DFT results

We ran r2SCAN and r2SCAN+rVV10 on monoclinic CaSb2S4 (space group C2, monoclinic) and found that its high-frequency dielectric constant is 7.21, its lattice contribution to the permittivity ε_latt is 23.9, its optical index n is 2.68, its Δn is 0.426, its normal-incidence reflectance below the band gap is 0.209 and its clamped-ion polarisability is 28.5 Å³ per formula unit.

When n-type conduction in monoclinic Al2O3 (space group C2/m, monoclinic) is calculated with HSE06 + SOC, the Seebeck coefficient S at T = 900 K and doping concentration 1e+18 cm⁻³ is -515 μV/K, the Seebeck coefficient S at T = 900 K and doping concentration 1e+19 cm⁻³ is -318 μV/K and the Seebeck coefficient S at T = 900 K and doping concentration 1e+20 cm⁻³ is -138 μV/K.

We ran HSE06 + SOC on electrons in LiAsF6·3H2O (space group P63mc) and found that its highest power factor normalised by the relaxation time at 300 K is 3.8 ×10¹⁰ W/(m K² s), its highest power factor normalised by the relaxation time at 600 K is 9.9 ×10¹⁰ W/(m K² s) and its highest power factor normalised by the relaxation time at 900 K is 15 ×10¹⁰ W/(m K² s).

When CuHgInTe3 (space group Cm) is calculated with r2SCAN + SOC (remark: The undoped crystal's own electrons and holes change the coefficient by 10 μV/K or more up to 10¹⁹ per cm³ at 300 K, up to 10¹⁹ at 600 K and up to 10²⁰ at 900 K, and the second set's often at heavier doping and lower temperature too. Those values, of which some even have their sign reversed, hang on the gap, and on giving electrons and holes the same relaxation time. r2SCAN usually makes a gap too narrow. HSE06 gives these bands a gap of 0.34 eV), the intrinsic conductivity per relaxation time σ/τ at 300 K along the least conductive axis is 0.32 ×10¹⁸ per Ω m s, the intrinsic conductivity per relaxation time σ/τ at 600 K along the least conductive axis is 1.0 ×10¹⁸ per Ω m s and the intrinsic conductivity per relaxation time σ/τ at 900 K along the least conductive axis is 1.9 ×10¹⁸ per Ω m s.